DFT results

Co2Pd6Cu in P-6m2; r2SCAN meta-GGA; average Bader volume of Co: 11.2 Å3; average Bader volume of Pd: 15.4 Å3; average Bader volume of Cu: 11.6 Å3
CsTlMgBr6 in P312; r²SCAN+rVV10; calculated bandgap energy: 2.13 eV
RaCaFe4O8 in P-31m; r²SCAN+U; magnetic moment: 0.00 Bohr magnetons per atom
MoSi in P213; r2SCAN meta-GGA; average Bader volume of Mo: 14.7 Å3; average Bader volume of Si: 13.9 Å3